Simulation summary

aminated m-HfO2(001) with 3.8 bridging NH2/nm² and 3.8 bridging OH/nm², reaction Mo(CO)6 → Mo(CO)5* + CO, lateral cell area: 1.06 nm² by optB88-vdW//r2SCAN+rVV10 (remark: not checked against measurements; the slab has a lower form) → reaction energy (from the separated reactants to the adsorbed products) 0.12 eV, reaction energy (from the separated reactants to the separated products) 0.39 eV, desorption energy of the gaseous product 0.27 eV